| Crystal | Space group | System | Functional | Result |
|---|---|---|---|---|
| Mn2Al5 | P63/mmc | double counting: fixed, bands: pbesol, kelvin: 600 | PBEsol+DMFT at 600 K with a fixed double counting | percentage of magnetic-ion-derived states at the poorer edge of the DMFT gap E_g, reported as 0 if E_g is zero or set by a wide band 0.00 % |
| Sc2SbTe3 | P21/m | - | r2SCAN+rVV10 | magnetic moment 0.00 μ_B/atom |